DFT results

monoclinic hafnia (P2$_{1}$/c), ($\mathrm{Nb_{Hf}}$ + $\mathrm{O_{i}}$) complex, charge -2, spin 1/2, about C1 symmetry, nucleus: O with 2 Hf at 2.02 to 2.10 Å and 1 Nb at 2.05 Å, 2.05 Å from the atom with the most spin by PBEsol on HSE06 geometries -> isotropic hyperfine interaction with the oxygen-17 nucleus 4.03 MHz, ¹⁷O dipolar hyperfine coupling T (A∥ = a$_{iso}$ + 2T) -4.02 MHz, C$_{Q}$(¹⁷O) -1.60 MHz, ∫(ρ↑ − ρ↓) dV over the atom's Voronoi cell 0.041 electrons
theta-aluminum oxide (C2/m), ($\mathrm{N_{O}}$ + $\mathrm{V_{Al}}$) complex, charge -2, spin 1, on the Al site with 4 O at a mean 1.77 Å and the O site with 3 Al at a mean 1.83 Å, about Cs symmetry, nucleus: O with 3 Al at 1.76 to 1.85 Å, 2.7 Å from the atom with the most spin, mean of 2 alike by r2SCAN on HSE06 geometries (remark: in a test radical the isotropic part was over 25% off the all-electron value) -> isotropic hyperfine interaction with the oxygen-17 nucleus -5.81 MHz, ¹⁷O dipolar hyperfine coupling T (A∥ = a$_{iso}$ + 2T) -2.40 MHz
tetragonal STO (I4/mcm), $\mathrm{Tc_{Ti}}$ defect, charge +1, spin 1, about C1 symmetry, nucleus: O with 1 Tc at 1.93 Å, 1 Ti at 2.04 Å and 2 Sr at 2.69 Å, 1.93 Å from the atom with the most spin by DD-PBE0 on HSE06 geometries (remark: some of the distortion may be the host's own) -> isotropic hyperfine interaction with the oxygen-17 nucleus -0.64 MHz, ¹⁷O dipolar hyperfine coupling T (A∥ = a$_{iso}$ + 2T) -6.19 MHz, C$_{Q}$(¹⁷O) -2.31 MHz, ∫(ρ↑ − ρ↓) dV over the atom's Voronoi cell 0.062 electrons
α-quartz germania, ($\mathrm{F_{O}}$ + $\mathrm{Hf_{Ge}}$) complex, charge 0, spin 1/2, about C1 symmetry, nucleus: O with 2 Ge at 1.74 to 1.77 Å, 1.77 Å from the atom with the most spin, the higher in isotropic coupling's size of 2 such by DD-PBE0 on HSE06 geometries (remark: this charge is never the stable one) -> isotropic hyperfine interaction with the oxygen-17 nucleus -69.2 MHz, ¹⁷O dipolar hyperfine coupling T (A∥ = a$_{iso}$ + 2T) -23.2 MHz, C$_{Q}$(¹⁷O) -6.75 MHz, ∫(ρ↑ − ρ↓) dV over the atom's Voronoi cell 0.134 electrons
Si$_{2}$N$_{2}$O (disilicon dinitride oxide) (Cmc2$_{1}$), ($\mathrm{B_{Si}}$ + $\mathrm{O_{N}}$) complex, charge -1, spin 1/2, about C1 symmetry, nucleus: O with 2 Si at 1.62 to 1.63 Å, part of the defect, 2.8 Å from the atom with the most spin by r2SCAN on HSE06 geometries (remark: this charge is never the stable one; in a test radical the isotropic part was over 25% off the all-electron value) -> isotropic hyperfine interaction with the oxygen-17 nucleus -0.05 MHz, ¹⁷O dipolar hyperfine coupling T (A∥ = a$_{iso}$ + 2T) -0.23 MHz
monoclinic zirconium dioxide, $\mathrm{Tc_{Zr}}$ defect, charge -3, spin 1, about C1 symmetry, nucleus: O with 2 Zr at 2.02 to 2.04 Å and 1 Tc at 2.03 Å, 2.03 Å from the atom with the most spin by PBEsol on HSE06 geometries (remark: this charge is never the stable one; the ground state is unsure) -> isotropic hyperfine interaction with the oxygen-17 nucleus 0.15 MHz, ¹⁷O dipolar hyperfine coupling T (A∥ = a$_{iso}$ + 2T) -4.12 MHz, C$_{Q}$(¹⁷O) -1.67 MHz, ∫(ρ↑ − ρ↓) dV over the atom's Voronoi cell 0.060 electrons
rutile stannic oxide, $\mathrm{Cr_{Sn}}$ defect, charge +2, spin 1, about C2v symmetry, nucleus: O with 1 Cr at 1.67 Å and 2 Sn at 2.24 Å, 1.67 Å from the atom with the most spin by DD-PBE0 on HSE06 geometries -> isotropic hyperfine interaction with the oxygen-17 nucleus 5.60 MHz, ¹⁷O dipolar hyperfine coupling T (A∥ = a$_{iso}$ + 2T) 2.47 MHz, C$_{Q}$(¹⁷O) -2.55 MHz, ∫(ρ↑ − ρ↓) dV over the atom's Voronoi cell -0.098 electrons
MgO (magnesia), ($\mathrm{Al_{Mg}}$ + $\mathrm{B_{Mg}}$) complex, charge +1, spin 1/2, about Cs symmetry, nucleus: O with 5 Mg at 1.96 to 2.05 Å, 2.76 Å from the atom with the most spin by PBEsol on HSE06 geometries -> isotropic hyperfine interaction with the oxygen-17 nucleus -45.4 MHz, ¹⁷O dipolar hyperfine coupling T (A∥ = a$_{iso}$ + 2T) -4.03 MHz, C$_{Q}$(¹⁷O) 1.26 MHz, ∫(ρ↑ − ρ↓) dV over the atom's Voronoi cell 0.038 electrons